Simulation summary

transition-state theory on rev-vdW-DF2//r2SCAN+rVV10 (no better than guessing on published processes) predicts that the initial uptake of bis(ethylcyclopentadienyl)ruthenium after the inhibitor acetylacetone (enol) (100 Pa; a full layer wherever it stays) on OH-terminated Cu$_{2}$O(100) (5.6 bridging groups per nm², a model for native Cu oxide) relative to methyl-terminated amorphous SiO$_{2}$ (2.8 Si-CH$_{3}$ and 1.4 OH per nm², a model for SiOCH) (precursor at 10 Pa) (remark: this method missed its lab check on sticking probabilities; first steps on ideal surfaces, not a film's selectivity; one patch of a glass that a learned potential made; the limits are for a further step that takes 1 s or no time; the slab may have a lower form; this approach missed its lab check on selectivity; uptake on SiOCH may be too high; uptake on oxidised Cu may be too low) has a lower-bound estimate of the decadic logarithm of the uptake-rate ratio of oxidised Cu to SiOCH at 150 °C of -19.7 and an upper bound of the log10 uptake-rate ratio of oxidised Cu to SiOCH at 150 °C of -10.6.